compound	symmetry	functional	result
CoFe₃N₄	#42	DFT-PBEsol	volume 9.2 Å³ per atom
Mg₂Pd₆B	#225	DFT-r2SCAN	density of states within about 0.2 eV of the Fermi level 0.291 states/eV per atom